Simulation summary

| crystal | system | functional | remark | result |
|---|---|---|---|---|
| amorphous In-Zn oxide (In:Zn = 1:5) | Zn atom (neighbours O at 1.94, 1.97 and 2.09 Å; H at 1.66 Å; nearest metal Zn at 2.46 Å; 1.66 Å from the defect) at interstitial H (charge -1; as H on metal; nearest metals Zn at 1.7 Å, Zn at 1.7 Å, Zn at 2.6 Å, In at 2.6 Å and In at 3.3 Å) | LAK on r2SCAN geometries | such values missed their lab check; a learned potential made the glass; usually not the lowest form at this charge | ⁶⁷Zn quadrupolar coupling constant C_Q 22.4 MHz; EFG asymmetry parameter η 0.58 |
| InGaZnO₄ (amorphous, low density, 4.75 g/cm³) | Zn atom (bonded to 3 O and 1 H; to 4 O without the defect; 1.90 Å from the defect) at an O vacancy holding two H (charge 0; as two H on metals; the missing O was bonded to 1 In and 3 Zn; nearest metals Zn at 1.8 Å, In at 1.9 Å, Zn at 2.0 Å, Zn at 3.2 Å and Zn at 3.2 Å) | LAK on r2SCAN geometries | such values missed their lab check; a learned potential made the glass; includes a lasting rearrangement of the glass | ⁶⁷Zn quadrupolar coupling constant C_Q -41.0 MHz |
| amorphous ternary oxide containing gallium and zinc in a mole ratio of 1 to 5 | Zn atom (bonded to 4 O; 3.18 Å from the defect) at an O vacancy holding one H (charge -1; as H on metal; the missing O was bonded to 2 Ga and 1 Zn; nearest metals Ga at 1.4 Å, Ga at 1.6 Å, Zn at 1.7 Å, Zn at 3.2 Å and Zn at 3.3 Å) | LAK on r2SCAN geometries | such values missed their lab check; a learned potential made the glass; it may ionize in a larger cell; metals trap two of the electrons, and in HSE06 such forms are almost never as stable as charge +1 | ⁶⁷Zn quadrupolar coupling constant C_Q 15.5 MHz |
| amorphous ternary oxide containing gallium and zinc in a mole ratio of 1 to 2 | Zn atom (bonded to 4 O; to 3 O without the defect; 2.45 Å from the defect) at interstitial H (charge -1; as a hydroxyl; nearest metals Zn at 2.4 Å, Zn at 2.5 Å, Zn at 2.6 Å, Zn at 2.6 Å and Ga at 3.2 Å) | HSE06 on r2SCAN geometries | such values missed their lab check; a learned potential made the glass; metals trap two of the electrons, and in HSE06 such forms are almost never as stable as charge +1; includes a lasting rearrangement of the glass; the sign means little, as η is near 1 | ⁶⁷Zn quadrupolar coupling constant C_Q 24.7 MHz |
| amorphous ternary oxide containing gallium and zinc in a mole ratio of 1 to 1 | Zn atom (bonded to 4 O; 3.24 Å from the defect) at an O vacancy with one H 2.2 Å away (charge -1; as H on metal; the missing O was bonded to 1 Ga and 3 Zn; the metals nearest to the vacant site are Ga at 1.5 Å, Zn at 1.7 Å, Zn at 1.8 Å, Zn at 2.0 Å and Ga at 3.3 Å) | HSE06 on r2SCAN geometries | such values missed their lab check; a learned potential made the glass; metals trap two of the electrons | ⁶⁷Zn quadrupolar coupling constant C_Q -32.7 MHz |
| amorphous In-Ga-Zn oxide (In:Ga:Zn = 5:1:6) | Zn atom (neighbours O at 1.99, 2.06 and 2.07 Å; H at 1.64 Å; nearest metal In at 2.90 Å; 1.64 Å from the defect) at an O vacancy with one H 2.7 Å away (charge -1; as H on metal; the missing O was bonded to 1 In, 1 Ga and 1 Zn; the metals nearest to the vacant site are Ga at 1.6 Å, Zn at 1.7 Å, In at 2.3 Å, Zn at 3.2 Å and Zn at 3.7 Å) | LAK on r2SCAN geometries | such values missed their lab check; a learned potential made the glass; it may ionize in a larger cell; metals trap two of the electrons, and in HSE06 such forms are almost never as stable as charge +1 | ⁶⁷Zn quadrupolar coupling constant C_Q -16.8 MHz; EFG asymmetry parameter η 0.61 |
| amorphous ternary oxide containing gallium and zinc in a mole ratio of 2 to 1 | Zn atom (bonded to 4 O; 3.31 Å from the defect) at interstitial H (charge -1; as a hydroxyl; nearest metals Ga at 2.4 Å, Zn at 2.5 Å, Ga at 2.7 Å, Zn at 2.8 Å and Ga at 2.9 Å) | LAK on r2SCAN geometries | such values missed their lab check; a learned potential made the glass; metals trap two of the electrons; includes a lasting rearrangement of the glass | ⁶⁷Zn quadrupolar coupling constant C_Q 13.8 MHz |
| amorphous ternary oxide containing indium and zinc in a mole ratio of 1 to 2 | Zn atom (bonded to 4 O at 1.93 to 2.09 Å) (the lower in coupling of 2 such), defect-free, quenched sample 4 | r2SCAN with semicore states | such values missed their lab check; a learned potential made the glass; the sign means little, as η is near 1 | ⁶⁷Zn quadrupolar coupling constant C_Q -22.8 MHz |
| amorphous ternary oxide containing indium and zinc in a mole ratio of 1 to 3 | Zn atom (bonded to 4 O; 3.63 Å from the defect) at an O vacancy (charge +2; the missing O was bonded to 4 Zn; nearest metals Zn at 1.8 Å, Zn at 1.9 Å, Zn at 2.0 Å, Zn at 2.1 Å and Zn at 3.0 Å) | r2SCAN | such values missed their lab check; a learned potential made the glass; the sign means little, as η is near 1 | ⁶⁷Zn quadrupolar coupling constant C_Q 17.3 MHz; EFG asymmetry parameter η 0.94 |